Calculations on a neutral vacant S site (4-fold site) in KAuS3 [No. 15] (30-atom supercell, elemental reference states) with PET-OMAD-S (machine-learned potential) yield a defect formation enthalpy ΔH_f of 0.43 eV.